{"formula": "Ga2Te5", "sg": "I4/m", "measured": "density 5.85 g/cm³ (tetragonal, single crystal, directly measured density)", "xc": "r2SCAN+rVV10", "density ρ [g/cm³]": 5.87, "signed distance to the hull of all other phases (positive above) [meV atom⁻¹]": -15, "E_coh per atom [eV atom⁻¹]": 2.94}
{"formula": "ScIrMo2O8", "sg": "C2/m", "xc": "r2SCAN+U", "density ρ [g/cm³]": 6.82, "signed distance to the hull of all other phases (positive above) [meV atom⁻¹]": 61}
{"formula": "Na2BiCu4O8", "sg": "P2/c, #13", "xc": "r²SCAN", "density ρ [g/cm³]": 5.54, "E_coh per atom [eV atom⁻¹]": 3.86, "total DOS at the Fermi energy [per eV per atom]": 0.143}
{"formula": "Ni4Nb2O9", "sg": "Pbcn", "xc": "r2SCAN+U", "density ρ [g/cm³]": 5.90, "signed distance to the hull of all other phases (positive above) [meV atom⁻¹]": 12}